Simulation summary

Compound, Symmetry, Case, Theory, Remark, Result
cubic ordered Si0.625Ge0.375, P-43m, "Si-site In (In_Si) (next to 4 Si), dopant: In, 20%", r2SCAN meta-GGA, -, length of lattice vector a 5.669 Å; average distance from the dopant site to its 4 nearest neighbors 2.540 Å; relative change in mean atomic volume 8.529 %
orthorhombic BaSrZr2O6, Amm2, -, mBJ, -, CBM effective mass 0.71 m_0
hcp lutetium (0001), -, 21.9 Å slab, DFT (PBEsol), doubtful: it includes the strain energy of another functional's geometry, surface energy γ 1.29 J/m^2
orthorhombic MoReS2Te2, Imm2, "Mo-site W (W_Mo), 1-in-4 replacement", RPBE, -, density of states within about 0.4 eV of the Fermi energy 0.401 states/eV per atom